First-principles data

PBEsol predicts that a slab model of the (110) surface of W₂IrRh (approx. thickness 8 Å, Co instead of the outermost Rh) (remark: doubtful) has a maximum local spin moment of 0.450 μB.

PBEsol predicts that the (11-20) surface of Mn2Co2SiGe (P-6m2) (4.0 Å film) has a total magnetic moment per atom of 1.19 μB/atom.